InSiS [R-3m] by r²SCAN+rVV10 => formation enthalpy -0.3 eV/atom
YRuClO6 [Pc] by r²SCAN+rVV10 => formation enthalpy -1.5 eV/atom
HgNi4O5 [P63/mmc] by r²SCAN+U => formation enthalpy -1.1 eV/atom
Cu2FeSc2RhO7 [R3m] by r²SCAN+U => formation enthalpy -2.2 eV/atom
BiCu4O3 [P21/c] by r²SCAN+rVV10 => formation enthalpy -0.7 eV/atom
Hf6Ge [Cm] by DFT-r2SCAN => formation enthalpy -0.3 eV/atom
Tl4O(CO3) [P-1] by DFT-r2SCAN => formation enthalpy -1.0 eV/atom
Cu2Ge2MoTe5 [P312] by r²SCAN+rVV10 => formation enthalpy -0.1 eV/atom
Rh5AuC4 [P3] by DFT-r2SCAN => formation enthalpy 0.1 eV/atom
ScAl3O6 [C2/c] by DFT-r2SCAN => formation enthalpy -3.4 eV/atom
CoPd2Au6Cd9 [C2/m] by DFT-r2SCAN => formation enthalpy -0.2 eV/atom
Al3C2 [R-3m] by DFT-r2SCAN => formation enthalpy -0.2 eV/atom
In2TeSe4 [P-1] by r²SCAN+rVV10 => formation enthalpy -0.4 eV/atom
Cu2Ni3S4 [P-43m] by r²SCAN+rVV10 => formation enthalpy -0.3 eV/atom
ScSiS3 [R-3] by r²SCAN+rVV10 => formation enthalpy -1.4 eV/atom
V2Mo5N8 [P31m] by DFT-r2SCAN => formation enthalpy -0.8 eV/atom
YTiN2 [C2/m] by DFT-r2SCAN => formation enthalpy -1.9 eV/atom
Cr2Ti3SiO10 [C2] by DFT-HSE06 => formation enthalpy -2.8 eV/atom
Sn3Si3Bi [P-3] by DFT-r2SCAN => formation enthalpy 0.1 eV/atom
K2Cu4Co2S5 [I4/mmm] by DFT-r2SCAN => formation enthalpy -0.6 eV/atom
NiZrSe5 [C2/m] by r²SCAN+rVV10 => formation enthalpy -0.8 eV/atom
silver indium sulfide [P3m1] by DFT-r2SCAN => formation enthalpy -0.5 eV/atom
Zn4P2S [P43212] by r²SCAN+rVV10 => formation enthalpy -0.4 eV/atom
BeSb2 [I41/amd] by r²SCAN+rVV10 => formation enthalpy 0.0 eV/atom